the reaction CH3CHNHCH3* → CH3CNHCH3* + H* on Co/Si-terminated CoSi2(110)
functional: optB88-vdW//rev-vdW-DF2
remark: not checked against measurements
reaction energy (each species adsorbed separately): 0.66 eV

surface dissociation step CN(ad) → C(ad) + N(ad) on RuAl(110), Al/Ru termination
functional: optB88-vdW//rev-vdW-DF2
remark: not checked against measurements
reaction energy (each species adsorbed separately): -0.49 eV

the reaction Al(CH3)2* + MoO2I2* → Al(CH3)2I* + MoO2I* on Mo(111)
functional: RPBE//rev-vdW-DF2
remark: this method puts whole depositions too far uphill; a bond is so stretched that an adsorbate may be little more than its pieces; a pose with a barely broken bond is lower
reaction energy (each species adsorbed separately): 0.20 eV

formation of Mo(C₆H₆)₂* and NH₃* from Mo(C₆H₆)₂(NH₃)* on the Mo/N-terminated (001) facet of β-phase Mo₂N
functional: RPBE//rev-vdW-DF2
remark: this method puts whole depositions too far uphill; an adsorbate's ring lies on the surface, and has nearly left its metal; an adsorbed state has a lower form, perhaps behind a barrier; the program warned about an electronic state
reaction energy (each species adsorbed separately): 0.94 eV

dissociation of adsorbed CH₃CHC into adsorbed CH₂CHC and H on Rh(100)
functional: r2SCAN+rVV10//rev-vdW-DF2
remark: not checked against measurements
reaction energy (each species adsorbed separately): -0.16 eV

reaction AlH(CH3)2* → AlH(CH3)* + CH3* on Al-terminated θ-CuAl2(001) precovered with 2.2 Me-amd per nm², 1.83 nm² cell, Me-amd: N,N'-dimethylacetamidinate
functional: rev-vdW-DF2
remark: this method puts whole depositions too far uphill; the layer has a lower arrangement that the search missed
reaction energy (each species adsorbed separately): 0.15 eV

the reaction Al(EtCp)Cl2* → AlCl2* + (EtCp)* on Al-terminated Ni2Al3(10-11)
functional: r2SCAN+rVV10//rev-vdW-DF2
remark: this method puts whole depositions too far uphill
reaction energy (each species adsorbed separately): -0.20 eV

α-quartz SiO₂(0001), fully dehydroxylated, Si–O–Si bridged, etch step (*O)4Si + H2O(g) → (*O)3Si(OH) + *OH (H2O breaking the Si-O back bond), 1.44 nm² slab model
functional: r2SCAN+rVV10
remark: not checked against measurements
reaction energy (from the separated reactants to the product, at the best site found): -0.70 eV

reaction Pt(CH3)2(cod)* → Pt(CH3)(cod)* + CH3* on Pt(111), cod: 1,5-cyclooctadiene
functional: RPBE//rev-vdW-DF2
remark: this method puts whole depositions too far uphill
reaction energy (each species adsorbed separately): -0.80 eV

Si0.5Ge0.5(100)-(2×1), with one H on each dimer atom, etch step H(g) → H (on the site's neighbour Si), with the surface's Ge-Si parted (the first reaction of H• near the Si-Si back bond of (*GeH)(*Si)2SiH), near the site: one Si that starts bonded to Si at 2.35, Ge at 2.38, Ge at 2.40 and Ge at 2.41 Å, 1.22 nm² cell
functional: HSE06-D3(BJ)//r2SCAN+rVV10 with a ωB97M-V cluster correction
remark: not checked against measurements; one random arrangement of the alloy
reaction energy (from the separated reactants to the product): -1.15 eV

2D MoS₂ monolayer with one top S in 16 removed, etch step XeF2(g) → F (held as an anion, near the surface but with no covalent bond to it) + F (on 3 Mo) + Xe (near the surface, with no covalent bond to it) (XeF2 breaking its Xe-F bond), 1.40 nm² slab model
functional: HSE06-D3(BJ)//r2SCAN+rVV10
remark: not checked against measurements; its electronic state is in doubt
reaction energy (from the separated reactants to the product): -2.17 eV

Si(100)-2×1 with the dangling bond of every dimer atom saturated by one Cl, etch step ClF(g) → Cl (on the site's neighbour Si and a further Si) + F (on the site's own Si), with the surface's Si-Si parted, and Si-Cl formed (the first reaction of ClF near the Si-Si dimer bond of (*Si)2(*SiCl)SiCl), 1.18 nm² slab model
functional: HSE06-D3(BJ)//r2SCAN+rVV10
remark: not checked against measurements; a ligand bridges two atoms, which the equation doesn't show
reaction energy (from the separated reactants to the product): -2.60 eV

the reaction SiH2Cl2* → SiH2Cl* + Cl* on Si-terminated IrSi(011) (axes b < a < c) precovered with 4.4 PF3 per nm², 1.57 nm² cell
functional: rev-vdW-DF2
remark: not checked against measurements
reaction energy (each species adsorbed separately): -0.61 eV

the reaction CH3C(C)O* → CH3CC* + O* on Si-terminated MnP-type RhSi(011) (axes b < a < c) precovered with 15.2 Si per nm², 1.58 nm² cell
functional: RPBE//rev-vdW-DF2
remark: not checked against measurements; the surface itself rearranges
reaction energy (each species adsorbed separately): -0.37 eV

AlH(CH₃)₂* dissociation to Al(CH₃)₂* and H* on the Al/Ir-terminated IrAl(110) surface at a preadsorbed F coverage of 9.8 nm⁻², lateral cell area: 1.02 nm²
functional: rev-vdW-DF2
remark: this method puts whole depositions too far uphill; the surface itself rearranges; the layer rearranges into a higher form than its reference, and a lower one may exist; an adsorbed state may be short-lived; it may split as it lands; the layer has a lower arrangement that the search missed; the search may have missed a lower arrangement of the layer; may include a further rebuilding of the surface
reaction energy (each species adsorbed separately): 0.00 eV

clean ZrN(100), etch step *NH2 + *NH → *N + NH3(g) (NH3 forming from NH2 and a neighbouring NH; once the site has reacted with 3 HCl), A = 1.36 nm² per surface cell
functional: RPBE//r2SCAN+rVV10
remark: not checked against measurements; its electronic state is in doubt; the initial surface may have a lower form
reaction energy (to the separated products): -0.21 eV
reaction energy (to the adsorbed products, before desorption): -0.99 eV

the reaction SiHCl3* → SiHCl2* + Cl* on Ni/Si-terminated NiSi(111) precovered with 6.9 Cl per nm², 1.16 nm² cell
functional: r2SCAN+rVV10//rev-vdW-DF2
remark: not checked against measurements; the layer rearranges into a higher form than its reference, and a lower one may exist
reaction energy (each species adsorbed separately): 0.16 eV

dissociation of adsorbed Al(CH₃CH(CH₂)CH₃)2(CH₂CHCH₂) into adsorbed Al(CH₃CH(CH₂)CH₃)2 and adsorbed CH₂CHCH₂ on Al-terminated NiAl(100)
functional: rev-vdW-DF2
remark: this method puts whole depositions too far uphill
reaction energy (each species adsorbed separately): -0.55 eV

x = 1.75 composition of a-SiOₓ modeled by Si₄₀O₇₀, reaction Si-Si + HCl → Si-Cl + H-Si of one molecule with one Si-Si bond, one typical bond, r = 2.34 Å, attacked Si with CN_O = 3 and CN_Si = 1, leaving Si with CN_O = 3 and CN_Si = 1, leaving-atom angles to the bond 102°/115°/120°
functional: PBE0-D3(BJ) on r2SCAN+rVV10 geometries
remark: the same calculation in r2SCAN+rVV10 missed its lab check on reaction energies; the glass is a bond-switching model
reaction energy (from the free gas and the empty glass, negative if favourable): 0.11 eV

SiN:H (Si-rich, amorphous, H content 13 at.%, model Si₅₂N₅₆H₁₆), reaction Si-N + HCl → Si-Cl + H-N of one molecule with one Si-N bond, one typical bond, r = 1.71 Å, θ(Si–N–Si) = 105°/117° to it, nearest neighbors of attacked Si: 4 N, of leaving N: 3 Si
functional: r2SCAN on r2SCAN+rVV10 geometries
remark: the same calculation in r2SCAN+rVV10 missed its lab check on reaction energies; the glass is a bond-switching model; the attacked bond doesn't fully break
reaction energy (from the free gas and the empty glass, negative if favourable): 1.29 eV

the reaction Ta(CH3O)4(NH)* → Ta(CH3OH)(CH3O)3N* on N-terminated ε-TaN(10-11)
functional: optB88-vdW//rev-vdW-DF2
remark: this method puts whole depositions too far uphill
reaction energy (each species adsorbed separately): 0.51 eV

otherwise clean GaAs(001)-β2(2×4), reaction Al(CH3)2* → AlCH3* + CH3* (decomposition of an adsorbed fragment; the group's CH3 moves to a surface Ga atom that is two bonds from its site, and its Al atom bonds to a surface As atom that is bonded to its site) at a threefold atom at the trench's edge and the dimer atom that it bears (Ga-CH3 and As-Al(CH3)2), 2.55 nm² cell
functional: r2SCAN+rVV10
remark: not checked against measurements; the surface rearranged as it relaxed
reaction energy: 0.53 eV

SiHBr₃(ads) → SiBr₃(ads) + H(ads) on C54-TiSi₂(131) (Si/Ti termination, a < b < c)
functional: RPBE//rev-vdW-DF2
remark: not checked against measurements
reaction energy (each species adsorbed separately): -1.18 eV

HCl* + O* → OH* + Cl* on Ni(111)
functional: rev-vdW-DF2
remark: not checked against measurements
reaction energy (each species adsorbed separately): -1.47 eV